[rev-vdW-DF2] α-cristobalite SiO2(101) with 4.9 single silanols per nm², band of the bend of OH bonded to Si and Zr (mixed with the Si-O stretch of OH bonded to Si; one mode per cell) at the reacting site after the step Zr-O-H* + Hf(NMe2)4 → Zr-O-Hf(NMe2)3* + HNMe2 (earlier: ZrCl4 binds at O-H and loses Cl as HCl, then H2O replaces the grafted group's Cl with OH, releasing HCl (three times)), 1.6 nm² cell (remark: such values missed their lab check in r2SCAN+rVV10; the product may have lower forms): harmonic wavenumber = 971 cm-1
[r2SCAN+rVV10] silicon dangling bond with two Si neighbors and one O neighbor, near the interface between Si(001) and HfSiO4, 0.6 Å into the Si from interface 2, the lower (001) face of Si against HfSiO4, total charge 0, reaction: Si• + HF → Si-F + H (remark: one path at one site in one model; not checked against measurements): reaction energy from separated reactants to separated products = -0.17 eV
[r2SCAN ΔSCF on HSE06 geometries] Si(110) with an overlayer of SiO2, O atom (bonded to 3 Si at 1.76 to 1.81 Å; 2.4 Å from the defect's centre; 0.3 Å into the Si from the interface) at interstitial H (charge +1; 0.1 Å into the amorphous SiO2 from the interface) in a stack (remark: atoms' shifts narrowly missed their lab check; one small model of the interface; atoms move off their sites): core-level O 1s binding-energy shift (relative to the same atom without the defect) = 2.32 eV
[r2SCAN on r2SCAN+rVV10 geometries] β-Si3N4(0001) with 6.0 NH2 and 6.0 NH per nm², surface N atom (bonded to H and Si, and to V of the adsorbate; donating an H bond to N; level with the adsorbate-free surface's top heavy atom) beside the adsorbed product of the step N-H* + VOCl3 → N-VOCl2* + HCl, coverage 0.67 per nm² (remark: the product may have lower forms; less sure, as electrons probably drifted into a level that the hole pulls down): Bader charge of N (with the core hole, counting its charge) = -1.35 e
[PBEsol on HSE06 geometries] polar orthorhombic HfO2 (Pca2_1), F(O)-Sc(Hf) pair, charge +1, spin 1/2, on the O site with 3 Hf at a mean 2.10 Å, about C1 symmetry, nucleus: Hf with 7 O at 2.09 to 2.21 Å, 2.14 Å from the atom with the most spin (remark: a lower, rearranged state exists; the electron may be partly the host's own; the isotropic part lacks core polarization): isotropic ¹⁷⁷Hf hyperfine coupling a = -14.5 MHz, axial ¹⁷⁷Hf hyperfine coupling b (A∥ = a + 2b) = -0.51 MHz
[DD-PBE0 on HSE06 geometries] α-Al2O3 (R-3c), Cl(O)-Cl(O) pair, charge +1, spin 1/2, about C1 symmetry, nucleus: O with 4 Al at 1.80 to 2.01 Å, 1.8 Å from the atom with the most spin (remark: this charge is never the stable one; the sign means little, as η is near 1): quadrupole coupling eQVzz/h of ¹⁷O = -1.63 MHz
[r2SCAN+rVV10//rev-vdW-DF2] surface reaction CH3CH2I(ads) → CH3CHI(ads) + H(ads) on Ru(0001) precovered with 1.9 ethylcyclopentadienyl groups per nm², 1.59 nm² cell (remark: not checked against measurements): reaction energy (each species adsorbed separately) = 1.47 eV
[r2SCAN+rVV10//rev-vdW-DF2] the reaction Rh(CO)* → Rh* + CO* on Rh(100) (remark: this method puts whole depositions too far uphill): reaction energy (each species adsorbed separately) = -0.09 eV
[RPBE on r2SCAN geometries] Ni2Si (Pnma), niobium diffusion by exchange with a vacancy, on Ni's site, paired with a vacancy of Ni, axes b < a < c (remark: the same calculation in r2SCAN missed its lab check): activation energy of diffusion at a fixed vacancy concentration = 1.42 eV
[r2SCAN] NbAl3 (I4/mmm), cleavage on the (101) plane, D022 structure, cut between atomic planes 0.87 Å apart, with Al outermost on both sides: density of broken bonds = 55.6 per nm², longitudinal elastic stiffness along the plane's normal = 272 GPa
[optB86b-vdW on r2SCAN geometries] RuSi (Pm-3m), indium diffusing interstitially (remark: not checked against measurements): migration barrier (in all three dimensions) = 3.05 eV, solution energy at the highest saddle (against bulk In) = 10.64 eV
[HSE06] wurtzite BeO (P63mc), Na on Be's site (remark: a lower state may be missing; not checked against measurements): zero phonon line (electron capture at charge 0) = 8.47 eV, relaxation energy (electron capture at charge 0) = 1.33 eV, mean phonon energy (electron capture at charge 0) = 108 meV, lower bound on the Huang Rhys factor (electron capture at charge 0) = 12.3, classical barrier to nonradiative capture (electron capture at charge 0) = 9.58 eV, emission peak if radiative (electron capture at charge 0) = 7.14 eV
[PBEsol ΔSCF on HSE06 geometries] a-Al2O3/a-SiO2 stack, O atom (bonded to 2 Al at 1.71 to 1.72 Å with an angle of 167°; 3.3 Å from the defect's centre; 4.7 Å into the amorphous Al2O3 from the interface) at an O vacancy with added 2 H (charge +4; 2.0 Å into the amorphous Al2O3 from the interface) in a stack (remark: atoms' shifts narrowly missed their lab check; one small model of the interface; includes a wider rearrangement of the stack; an unsure alignment; atoms move off their sites; the passivant doesn't stay bonded at the defect): core-level O 1s binding-energy shift (relative to the same atom without the defect) = 2.36 eV, initial-state part of the O 1s shift (relative to the same atom without the defect) = 2.49 eV, final-state (screening) part of the O 1s shift (relative to the same atom without the defect) = -0.13 eV
[DD-RSH-CAM] InAl7N8 (Cm), point defect Li(In), an ordered alloy (remark: a further charge may be stable): highest stable charge = 4 e, lowest stable charge = -2 e
[LAK on r2SCAN geometries] amorphous In-Ga oxide (In:Ga = 1:5), O atom (bonded to 3 Ga at 1.88 to 1.92 Å), defect-free, quenched sample 4 (remark: such values missed their lab check; a learned potential made the glass): quadrupole coupling C_Q of ¹⁷O = 5.05 MHz
[HSE06 on r2SCAN geometries] amorphous indium zinc oxide with an atomic In:Zn ratio of 1:5, In atom (bonded to 5 O; 3.69 Å from the defect) at an O vacancy holding one H (charge -1; as H on metal; the missing O was bonded to 2 In and 2 Zn; nearest metals Zn at 1.8 Å, In at 2.3 Å, In at 2.4 Å, Zn at 2.7 Å and Zn at 3.6 Å) (remark: such values missed their lab check, which had only other elements; a learned potential made the glass; it may ionize in a larger cell; metals trap two of the electrons, and in HSE06 such forms are almost never as stable as charge +1): quadrupole coupling C_Q of ¹¹⁵In = 359 MHz
[PBEsol on HSE06 geometries] 4H-SiC, vanadium-on-silicon substitution neighboring a carbon monovacancy, 4H polytype, charge -2, spin 1/2, on the hexagonal site of C and the quasi-cubic site of Si, about Cs symmetry, nucleus: Si with 3 C at 1.92 to 1.96 Å and 1 V at 2.58 Å, 2.58 Å from the atom with the most spin, mean of 2 alike: net spin on the atom (in its Voronoi cell) = -0.015 electrons
[RPBE//rev-vdW-DF2] surface reaction Pt(acetylacetonate)* + O* → Pt(CH3C(O)CHC(CH2)O)* + OH* on Pt(111), acac: acetylacetonate (remark: the barrier may be too low, as DFT didn't follow the whole path): activation barrier from the separately adsorbed reactants = 1.73 eV
[r2SCAN] NiSi (Pnma), free-standing 1.11 nm thick (001) film, 16 atomic layers, both faces Si-terminated and cut 0.59 Å above the next Ni layer, with 5.9 N atoms/nm² adsorbed in an ordered layer on the top face, 300 K, current along [100] (remark: not checked against measurements): ballistic conductance per width (Fermi level shifted by -0.2 eV) = 5.59 G₀/nm, ballistic conductance per width (Fermi level shifted by -0.1 eV) = 5.98 G₀/nm, ballistic conductance per width (Fermi level shifted by +0.1 eV) = 6.48 G₀/nm, ballistic conductance per width (Fermi level shifted by +0.2 eV) = 7.01 G₀/nm
[r2SCAN+rVV10//rev-vdW-DF2] HCOOH(ads) → CHOH(ads) + O(ads) on Mo(321) at a Br precoverage of 6.3 nm⁻², 1.11 nm² cell (remark: the same calculation in rev-vdW-DF2 missed its lab check on clean surfaces' barriers; any barrier to entering the layer is left out): energy of the transition state relative to the gas-phase reactant = -0.80 eV
[HSE06] wurtzite AlN (P63mc), S on N's site next to Sc on Al's site, charge 0, spin 1/2, about Cs symmetry, nucleus: S with 3 Al at 2.19 Å and 1 Sc at 2.39 Å, part of the defect, 2.39 Å from the atom with the most spin (remark: the isotropic part lacks core polarization): isotropic ³³S hyperfine coupling a = -12.0 MHz, axial ³³S hyperfine coupling b (A∥ = a + 2b) = -0.48 MHz
[HSE06] In-adatom defect on free-standing monolayer PdSe2 in the pentagonal phase (remark: a hybrid suits the metal reservoir poorly; not checked against measurements): formation energy when neutral (from solid In) = 0.79 eV
[LDA] rutile-phase TiO2 containing 1 V in place of Ti and 1 N in place of O per 16 formula units, lowest arrangement found, stress-free, space group Cm, the ideal rutile cell's axes a ≤ b, single domain at 0 K and fixed strain (remark: the same calculation in r2SCAN+rVV10 missed its lab check; the cell is polar, so this may be a frozen ferroelectric's response; undoped rutile TiO2 comes out much too soft): mean static permittivity = 185, static permittivity along a = 151, static permittivity along b = 151, static permittivity along c = 253
[ωB97M-V/SMD//B3LYP-D4] attack of OH⁻, accompanied by N(CH3)4⁺, that cleaves the Si–Ge bond of SiH(GeH3)2-GeH3 (a molecular model of SiGe) in water, 3 further explicit waters, etchant at 1 mol/L, its parts already together, associative path (remark: this method missed its lab check; the change with temperature is unreliable; ωB97M-V's barriers for Ge and SiGe are far above those from measured etch rates): Gibbs energy barrier at 80 °C (largest rise from the reactants or any minimum reached first) = 58.4 kJ/mol, log10 of the Eyring rate per bond in s⁻¹ (80 °C, 1 mol/L of preassociated etchant) = 4.2
[RPBE + harmonic transition-state theory on rescaled r2SCAN geometries and vibrations] MoP (P-6m2), oxygen diffusing interstitially, in the fastest direction, nearly isotropic, under 1 bar of O2, as if the solution stayed dilute and no compound formed (remark: not checked against measurements): log10 of the permeability in atoms/(m s) (100 °C) = -21.2, log10 of the permeability in atoms/(m s) (400 °C) = -3.6, log10 of the permeability in atoms/(m s) (800 °C) = 4.6
[HSE06] HfSiO4 (I41/amd), Ni on Hf's site, net spin 3 μB at charge -1 and 2 μB at charge -2 (remark: such values missed their lab check): emission width at 0 K (electron capture at charge -1) = 0.57 eV, emission width at 0 K (hole capture at charge -2) = 0.49 eV
[HSE06] Ga3AlP4 (P-43m), point defect Rh(Ga), an ordered alloy (remark: a lower state may be missing): zero phonon line (electron capture at charge +1) = 1.75 eV, relaxation energy (electron capture at charge +1) = 0.25 eV, mean phonon energy (electron capture at charge +1) = 28 meV, lower bound on the Huang Rhys factor (electron capture at charge +1) = 8.6, classical barrier to nonradiative capture (electron capture at charge +1) = 2.30 eV, emission peak if radiative (electron capture at charge +1) = 1.50 eV
[r2SCAN-D4/SMD//B3LYP-D4] oxidation of the Si-Ge bond in the SiGe cluster model Si(OH)2F-GeH3 by aqueous peracetic acid, 3 further explicit waters, etchant at 1 mol/L, multistep oxidation (remark: this method missed its lab check; ωB97M-V's barriers for Ge and SiGe are far above those from measured etch rates): Gibbs energy barrier at 25 °C (largest rise from the reactants or any minimum reached first) = 40.3 kJ/mol, log10 of the Eyring rate per bond in s⁻¹ (25 °C, 1 mol/L of etchant) = 5.7
[BEEF-vdW on rev-vdW-DF2 geometries] bare rutile TiO2(110), ordered monolayer of the carboxylic acid C13H26O2 (R-COOH → RCOO* + H*, R = dodecyl, H* on a surface anion), 3.49 molecules per nm², 2 per cell (remark: not checked against measurements; sensitive to the slab's thickness): reaction energy per molecule (from the uncoated surface and the gas, negative if favourable) = -2.02 eV
[r2SCAN] Si-I, Au(Si)-Ge(Si) pair, net spin 3 μB at charge 0 and 2 μB at charge -1, in a metastable form at charge -1 (remark: the spin is unsure; the pair isn't bound at some charges; such values missed their lab check): relaxation energy (charge 0, from the geometry of charge -1) = 0.13 eV, Huang Rhys factor (charge 0, from the geometry of charge -1) = 8.9, effective phonon energy (charge 0, along the 0/-1 configuration coordinate) = 15 meV, relaxation energy (charge -1, from the geometry of charge 0) = 0.07 eV, Huang Rhys factor (charge -1, from the geometry of charge 0) = 4.7, effective phonon energy (charge -1, along the 0/-1 configuration coordinate) = 14 meV
[a mean-field microkinetic model on optB88-vdW//rev-vdW-DF2 (worse than guessing on published processes)] thermal atomic layer deposition of CoSi2 from Co(CH2CHCH2)(CO)3 followed by SiH2Cl2 on the mixed Co/Si-terminated CoSi2(110) surface, doses: 10 Pa for 2 s then 100 Pa for 10 s, with 5 s purges (remark: this model missed its lab check; the model has no sink for the precursor's carbon, so any that stays limits growth; some by-products' volatility is assumed; saturation is unsure, as dense layers rebuild the surface; no growth of CoSi2, with solid C favoured; that may be false, as this functional puts deposition too far uphill): net Co growth per cycle (200 °C) = 0.00 atoms/nm², net Si growth per cycle (200 °C) = 0.00 atoms/nm², net Co growth per cycle (300 °C) = 0.00 atoms/nm², net Si growth per cycle (300 °C) = 0.00 atoms/nm²
[harmonic transition-state theory on r2SCAN+rVV10//rev-vdW-DF2] SiHI3* → SiI3* + H* on the Si-terminated Mo5Si3(110) surface (remark: the same calculation in rev-vdW-DF2 missed its lab check on barriers; it probably has a faster way to split; DFT didn't follow the whole path): log10 of the forward rate constant in s⁻¹ (200 °C) = 8.2, log10 of the forward rate constant in s⁻¹ (300 °C) = 8.9, log10 of the forward rate constant in s⁻¹ (400 °C) = 9.5, log10 of the backward rate constant in s⁻¹ (300 °C, per site at unit coverages) = -3.9, log10 of the reaction probability per collision from the gas (300 °C) = -1.0